Computed values

Crystal, Space group, Functional, Remark, m_e* [m_0]
Sr2H2O2ClBr, P3m1, PBEsol, -, 0.37
Be4Si3CN8, C2, r²SCAN, -, 0.60
Ba2Sb2Se5, P21/c, PBEsol, -, 0.46
Sc2Ti4O11, C2/m, AM05, doubtful, 2.02
MgBiAsO4, Cm, MGGAC, -, 0.55
ordered BeCd2Se0.5Te2.5, P3m1, LDA, -, 0.08
ordered MgSi0.5Ge0.5O3, C2/m, rSCAN, -, 0.38
Ga2Al2BP5, R3m, r²SCAN, -, 0.22
YBiS2Se, P2/m, LDA (VWN), -, 0.30
ordered GaBr2I0.5Cl0.5, Cm, r2SCAN+rVV10, -, 0.91
CdZn5Se2Te4, P3m1, LDA, -, 0.09
Sr3VPO8, R3m, HSE06, -, 4.79
Na2LiPSe4, I-4, AM05, -, 0.81
YSc4InN6, Pmmm, PBEsol, -, 0.27
BaSrScNbO6, Cm, PBEsol, doubtful, 0.76
ordered Rb0.5Li0.5I, Cmcm, PBEsol, -, 0.32